{"formula": "GaIn2N3Ni9", "sg": "P-3m1, No. 164", "xc": "PET-OMat-S (machine-learned potential)", "elastic constant C44 [GPa]": 67.76, "Poisson's ratio (Hill average)": 0.359, "longitudinal speed of sound in a polycrystal [km/s]": 5.444, "transverse speed of sound in a polycrystal [km/s]": 2.556, "elastic Debye temperature [K]": 381.9}
{"formula": "Al3Co8Mg4Si", "sg": "Pm-3m, No. 221", "case": "on the lattice of Mg4Rh8Al3Si", "xc": "HSE06", "remark": "doubtful", "density of states within about 0.4 eV of the Fermi level [states/eV per atom]": 0.248}
{"formula": "AsCNb3", "sg": "Cmcm, No. 63", "xc": "LDA", "calculated band gap [eV]": 0.00}
{"formula": "α-plumbous oxide", "sg": "P4/nmm, No. 129", "case": "+2.25% shear strain between [100] and [001]", "xc": "optB86b-vdW", "mean electron effective mass [m_e]": 0.31}
{"formula": "GaMgO4Sc", "sg": "R3m, No. 160", "xc": "r2SCAN", "formation energy [eV/atom]": -2.99}
{"formula": "Ag2CuIn", "sg": "P3m1, No. 156", "xc": "PBEsol", "remark": "without LO-TO splitting", "highest zone-center phonon frequency [cm-1]": 195}
{"formula": "O8Pb2Ti3", "sg": "C2/m, No. 12", "xc": "HSE06", "calculated smallest direct gap [eV]": 3.043}
{"formula": "C6H2I2N2O", "sg": "P212121", "xc": "HSE06+D3(BJ)", "remark": "doubtful: the result may have an error that comes from the set-up or the analysis", "mean electron effective mass [m_e]": 5.48}